## scandium iridium arsenide (Sc6IrAs2) [P-62m], (10-10) facet, 19.0 Å thin film
BEEF-vdW results
near-Fermi-level density of states (DOS, window half-width ≈ 0.2 eV): 1.186 states/eV per atom

## Hf5ZrN6 [R32]
r2SCAN meta-GGA results
near-Fermi-level density of states (DOS, window half-width ≈ 0.4 eV): 0.240 states/eV per atom

## K2Na2SSe [P4mm], As substituting for S, 1 in 4
SevenNet-l3i5 (machine-learned potential) results
substitution energy E_sub: 2.52 eV

## BaScZn2 intermetallic [P4/mmm], (110) facet, 10.0 Å thin film
optB88-vdW results
theoretical energy band gap: 0.00 eV

## ScTi4Rh5 intermetallic [P4/mmm], neutral antisite Ti on the Rh sublattice (Ti_Rh) (site 2 of 3), relative to the pure elements, supercell of 40 atoms
AM05 results
remark: doubtful: it includes the strain energy of another functional's geometry
defect formation energy: 1.78 eV

## potassium silver fluoride (KAg3F6) [Cmmm]
DFT (PBEsol) results
formation energy from the elements: -1.44 eV per atom

## D022 VPd3
PBEsol+DMFT results
remark: not the ground state
largest long-lived d-shell local moment in the paramagnetic state: 0.935 μB
max. d-shell μ_inst: 2.151 μB
quasi-particle mass in units of the bare band mass: 1.714

## Fe2Ir [C2/m], (100) surface, 8.3 Å film
HSE06 hybrid DFT results
theoretical energy band gap: 0.00 eV

## MnRuFeAl intermetallic [R3m], neutral antisite Fe on the Mn sublattice (Fe_Mn), supercell of 32 atoms
HSE06 hybrid DFT results
near-Fermi-level density of states (DOS, window half-width ≈ 0.4 eV): 0.363 states/eV per atom
spin polarisation of the electronic states near the Fermi level: -23.47 %
total magnetization of the cell: 16.94 μB
largest on-site spin moment: 3.908 μB

## NbWS2Te2 [Cm], 2D form, 1L
DFT-LDA results
near-Fermi-level density of states (DOS, window half-width ≈ 0.2 eV): 0.631 states/eV per atom

## titanium niobium tungsten nitride (TiNbW4N6) [Pmm2]
DFT (PBEsol) results
near-Fermi-level density of states (DOS, window half-width ≈ 0.4 eV): 0.397 states/eV per atom

## sodium rhodium selenide (NaRhSe2) [R-3m], Co-on-Rh substitution (Co_Rh), 1 out of 7
r2SCAN meta-GGA results
theoretical largest spacing between adjacent energy levels near the Fermi level: 0.887 eV
theoretical energy gap between occupied and unoccupied states: 0.887 eV